DFT results

gas-phase reaction SiH3(nBu) → SiH2 + butane; transition-state theory on PBE0-D3(BJ) (remark: not checked against measurements); log10 k_uni (s⁻¹) in the high-pressure limit at 200 °C: -17.4; log10 k_uni (s⁻¹) in the high-pressure limit at 300 °C: -11.9; log10 k_uni (s⁻¹) in the high-pressure limit at 400 °C: -8.1
gas-phase reaction MoCl5 + Si(CH3)(OSiH3)3 → Mo(CH3)Cl4 + SiCl(OSiH3)3, second reactant: a molecular model of a methyl; surface modeled: a low-k organosilicate; ωB97X-D3(BJ); ΔS_rxn at 298 K and 1 bar: 30.9 J/(mol K); zero-point energy correction to the reaction enthalpy: -2.2 kJ mol⁻¹
ferroelectric o-phase (Pca21) ZrO₂ (001) layer between two grounded B-terminated ZrB₂ (0001) contacts, 8 cation planes thick, AlB2-type ZrB2 strained to fit the film, abrupt single-domain model, polarization counted from cubic fluorite; TASK on r²SCAN+rVV10 geometries (remark: the same calculation in r2SCAN+rVV10 missed its lab check; includes any change in the interface's bonding); switching-induced shift of the electron injection barrier (P away from minus toward the electrode): -0.18 eV
molybdenum [Im-3m], in biaxial tension in (110), equal strains in the plane, free along its normal; RPBE; in-plane Cauchy stress (σ1 + σ2)/2 under 10% biaxial strain: 21.4 GPa; in-plane Cauchy stress (σ1 + σ2)/2 under 11% biaxial strain: 20.8 GPa; in-plane Cauchy stress (σ1 + σ2)/2 under 12% biaxial strain: 19.6 GPa
wurtzite beryllium oxide, N dopant on an O site, with the pure elements as reservoirs; DFT-HSE06 (remark: not checked against measurements); E_form at the VBM (q = 0): 6.37 eV; E_form at the VBM (q = -1): 9.05 eV
hydroxylated α-cristobalite SiO₂(101) with 4.9 single silanols per nm², reaction O-MoCl4* + AlEt3 → O-MoEtCl3* + AlEt2Cl (ligand swap with a co-reactant; following O-H* + MoCl5 → O-MoCl4* + HCl; the grafted Mo is bonded to one O of the surface), 1.63 nm² cell; rev-vdW-DF2//r²SCAN+rVV10 (remark: not checked against measurements; no saddle was found; the barrier from the intact adsorbed state is unknown); energetic span δE, max(Ej − Ei) with state j after state i, desorption included: 1.16 eV
the reaction BH3* → BH2* + H* on Ru(0001) precovered with 2.5 acac per nm², 1.59 nm² cell, acac: acetylacetonate; rev-vdW-DF2 (remark: not checked against measurements); energy change of the surface reaction, each species adsorbed on its own: 0.35 eV
otherwise H-covered Si(110), reaction SiHCl3(g) → SiHCl2* + Cl* (dissociative adsorption) at two bonded surface atoms (bare Si and bare Si), 1.25 nm² cell; HSE06-D3(BJ)//r²SCAN+rVV10 with a ωB97M-V cluster correction (remark: not checked against measurements); precursor-state adsorption energy before reaction (negative = bound): -0.50 eV; energy of reaction, from isolated reactants to product: -2.48 eV
non-crystalline Si₃N₄ with 4.3 surface NH₂ and 4.3 surface NH per square nanometer, reaction N-H* + MoF6 → N-MoF5* + HF, 1.16 nm² cell; r²SCAN+rVV10 (remark: this method missed its lab check on barriers; a lower path may exist; its edge-sharing tetrahedra may be unusually reactive; one patch of a glass that a learned potential made; the slab has a lower form); activation barrier relative to the adsorbed state: 0.59 eV; TS energy relative to separated reactants: -0.64 eV
Ti-terminated rock-salt TiN(111) / C54 TiSi2(001) junction, listed from the bottom up, matched at 7:3 surface cells, strained by up to 2.3%, each crystal's close-packed rows turned from the last one's by 18°, with a the shortest axis and c the longest; DFT-PBEsol (remark: the same calculation in r2SCAN missed its lab check; an idealized interface); W_adh for TiN (bottom)/TiSi₂ (top): 4.01 J/m^2
vanadium(III) bromide [R-3]; rev-vdW-DF2 (remark: open d shells are described poorly without a U; on a k-mesh that can miss the band edges); computed band-gap energy: 0.00 eV
polar orthorhombic HfO₂ with both Sn substitution (3.12% of cation sites) and uncompensated O-site vacancies (1.56% of O sites), stress-free, one quasi-random Hf31SnO63 cell, uniform polarization reversal through the tetragonal structure; DFT-PBEsol (remark: the same calculation in r2SCAN+rVV10 missed its lab check; real films switch at far lower fields); intrinsic coercive field from the maximum slope of the switching path, forward: 15.0 MV/cm; backward-switching intrinsic Ec, from the steepest gradient of the energy–polarization path: 12.7 MV/cm
vitreous HfSiO₄, one triplet O2 molecule, at one cell's bottleneck, in a ring of 4 Hf, 2 Si and 6 O atoms, centred 1.99 Å from the nearest atom of the undisturbed glass, closest contact O to O 2.45 Å; rev-vdW-DF2 on r²SCAN+rVV10 geometries (remark: not checked against measurements; a learned potential made the glass; the search can miss sites where the gas takes an electron or reacts); activation energy for permeation, from the gas phase to the top of the easiest path through the glass: 1.07 eV; bottleneck energy of the easiest diffusion path through the glass, relative to the most stable site: 1.38 eV
W_4 adsorbed on pristine β-Mo₂N(001), unreacted with the surface; DFT-PBEsol (remark: the same calculation in r2SCAN+rVV10 missed its lab check; rests on an intact structure that is metastable against reacting with the surface); energy of the heaped or upright form less the flat-lying form: 1.72 eV
NiAl(110) surface carrying 1.1 Cl atoms per nm² on its terrace, etch step *Ni + *Cl → NiCl(g) (the Ni is an adatom, and takes Cl from the terrace), 0.92 nm² cell; RPBE//r²SCAN+rVV10 (remark: not checked against measurements; another form of the site takes a further ligand with no barrier; the open-shell product is less sure); highest overall barrier between any state and a later state, with the desorption step counted: 2.75 eV
O-vacancy defect near the interface of an amorphous HfO₂ film on amorphous InGa₃Zn₂O₈, 4.0 Å into the amorphous InGa3Zn2O8 from interface 2, at a site bonded to 1 Ga + 3 In; HISS (remark: one site in one model; one charge is only metastable; the glass itself may hold the carrier; the defect moves or rebonds away from this site; includes a wider rearrangement of the stack; not converged with the cell's size; a lower structure may be missing; the same calculation in HSE06 missed its lab check); Et − Ev (+2/+1), a-InGa₃Zn₂O₈: 3.87 eV
adsorbate-free Ir(111) surface, ordered monolayer of the thiol C8H18S (R-SH → RS* + ½ H2, R = octyl), 3.93 molecules per nm², 1 per cell; rev-vdW-DF2 (remark: this kind of calculation missed its lab check; such changes were mostly too negative); work function change upon coating: -2.00 eV
the gas-phase dissociative ionization e⁻ + BH2(NEt2) → BH2⁺ + NEt2 + 2 e⁻; CCSD(T)//ωB97X-D3(BJ) (remark: not checked against measurements); 0 K thermochemical threshold energy: 13.84 eV
amorphous InGaZnO4 of low density (5.53 g/cm³), In atom (neighbours O at 2.06, 2.07, 2.12, 2.22, 2.37 and 2.42 Å; nearest metal Zn at 2.96 Å; 4.57 Å from the defect) at an O vacancy (charge +1; the missing O was bonded to 3 In and 1 Ga; nearest metals In at 1.7 Å, Ga at 2.0 Å, In at 2.5 Å, In at 2.5 Å and Zn at 3.3 Å); DFT-r2SCAN (remark: not checked against measurements; a learned potential made the glass; this method's Ga and In couplings were 30 to 70% too small in two measured radicals; the isotropic part lacks core polarization; this form is never the stable one in HSE06); ¹¹⁵In isotropic hyperfine coupling constant: 71.4 MHz; principal hyperfine parameter Aii of ¹¹⁵In (smallest in magnitude): 69.8 MHz; second-strongest principal hyperfine coupling to the indium-115 nucleus: 70.5 MHz; principal value of A(¹¹⁵In) with the largest magnitude: 73.8 MHz
the gas-phase reaction [SrI2]2 → 2 SrI2; a collision-limit estimate on PBE0-D3(BJ) (remark: not checked against measurements); log10 of an upper bound on the high-pressure rate constant in s⁻¹ at 200 °C: -4.6; log10 of an upper bound on the high-pressure rate constant in s⁻¹ at 300 °C: -0.5; log10 of an upper bound on the high-pressure rate constant in s⁻¹ at 400 °C: 2.3
bare cubic TaN(100), distorted, Si atom (in H4NSi2; bonded to H and N, and to 2 N of the surface) of reacted trisilylamine (split into SiH2 (on N and Ta), 3 × H (on Ta) and H4NSi2 (on N and Ta)), coverage 0.65 per nm²; r²SCAN+rVV10 (remark: the thin slab distorts; the surface is metastable, as it has a lower form; other products may be lower); bonded Si–H distance: 1.47 Å; bonded Si–N distance: 1.71 Å; distance from Si to the nearest surface N atom: 1.74 Å; longest Si–N(surf) bond length: 1.80 Å; height h above the top non-H atom of the adsorbate-free slab: 1.6 Å
ordered Hf₀.₅Zr₀.₅O₂ [Pc], Zr vacancy defect, polar orthorhombic phase, Hf and Zr in alternate (001) planes, charge -1, spin 1/2, about C1 symmetry, nucleus: O with 1 O at 1.32 Å, 1 Zr at 2.29 Å and 1 Hf at 2.38 Å, 1.32 Å from the atom with the most spin; DFT-HSE06 (remark: the state is in doubt); isotropic ¹⁷O hyperfine constant A_iso: -38.7 MHz; ¹⁷O dipolar hyperfine coupling T (A∥ = a_iso + 2T): -60.6 MHz; CQ(¹⁷O): -14.4 MHz; nuclear quadrupole coupling asymmetry η: 0.73; N↑ − N↓ in the atom's Voronoi cell: 0.336 electrons; l = 0 projected spin population in the atom's PAW sphere: 0.007 electrons
the gas-phase dissociative ionization e⁻ + MnOBr2 → MnBr2 + O⁺ + 2 e⁻; CCSD(T)//ωB97X-D3(BJ) (remark: not checked against measurements; a large triples correction; spin-contaminated); 0 K thermochemical threshold energy: 15.90 eV
the gas-phase dissociative electron attachment e⁻ + NiCl2(OMe2) → NiCl(OMe2)⁻ (as loosely held pieces) + Cl; PBE0-D3(BJ)//ωB97X-D3(BJ) (remark: not checked against measurements; a ground state's spin is unsure); 0 K thermochemical threshold energy: 3.07 eV
amorphous In-Ga-Zn oxide (In:Ga:Zn = 5:1:3), O atom (bonded to 2 In, 1 Ga and 1 Zn at 1.86 to 2.54 Å), defect-free, quenched sample 3; HSE06 on r²SCAN geometries (remark: such values missed their lab check; a learned potential made the glass); NQCC C_Q for ¹⁷O: 3.23 MHz
CuAl2 [I4/mcm], V on Al's site; PBEsol + defect scattering theory (remark: not checked against measurements; it's magnetic in only some functionals); orientationally averaged specific residual resistivity (dilute limit): 13.9 μΩ cm per at.%
the aqueous cleavage of the Si-Si bond of SiH2-SiH2 in the ring SiH2(SiH2)3 (a cluster model of amorphous silicon) by HF, 3 further explicit waters, etchant at 1 mol/L, associative path; B3LYP-D4/C-PCM (remark: this method missed its lab check); ΔG(lower → upper point) at T = 25 °C using the barrier-determining pair from ωB97M-V: 92.6 kJ mol⁻¹
HfO₂ in the monoclinic P21/c phase with cation-site fractions of 3.12% Gd and 3.12% Sc and a compensating O-site vacancy fraction of 1.56%, stress-free, one quasi-random Hf30GdScO63 cell; DFT-PBEsol (remark: not checked against measurements); total energy relative to the ferroelectric orthorhombic phase (Pca21): -54.1 meV per formula unit
NbPtSi [Pnma], r2SCAN structure, axes b < a < c; PBEsol + Boltzmann transport with a constant mean free path (remark: not checked against measurements); [ρ(B) − ρ(0)]/ρ(0) (orbital, B ⊥ J, mean of three axes, Bλ = 100 T nm): 2.8 %; [ρ(B) − ρ(0)]/ρ(0) (orbital, B ⊥ J, mean of three axes, Bλ = 1000 T nm): 76 %; orbital Δρ∥/ρ0 averaged over three axes at Bℓ = 100 T·nm: 1.8 %; orbital Δρ∥/ρ0 averaged over three axes at Bℓ = 1000 T·nm: 34 %
M-phase (P21/c) ZrO₂ (-101) film with 8 layers of metal ions and vacuum on both sides, with 1 H2O taken up on each face per 35 Å² cell; r²SCAN on r²SCAN+rVV10 geometries (remark: the same calculation in r2SCAN+rVV10 missed its lab check); specific surface energy (mean of both faces, relative to the crystal and free H2O at 0 K): 0.68 J/m^2; ΔE per adsorbed H₂O with respect to the clean film (negative when adsorption is favored): -1.744 eV
hydroxylated m-HfO₂(-111) with terminal and bridging OH coverages of 2.3 and 2.3 nm⁻², C atom (bonded to 3 H and C) of intact adsorbed Si(nPr)Cl3, coverage 0.76 per nm²; PBEsol ΔSCF on r²SCAN+rVV10 geometries (remark: its lab check passed, but had no case like this; at best metastable, as a reacted form is lower); C 1s XPS binding energy referred to the vacuum level of the surface before adsorption and calibrated to a single measured peak: 289.92 eV
(131) twin boundary in C54 TiSi₂, with a the shortest axis and c the longest; DFT-r2SCAN; nearest-neighbour Si–Si spacing (minimum): 2.42 Å; minimum Si-Ti distance: 2.49 Å; nearest-neighbour Ti–Ti spacing (minimum): 3.11 Å